First-principles data

When orthorhombic Li3BiNi2O6 (Fddd) is calculated with r2SCAN+U, the net moment is 0.00 μB/atom.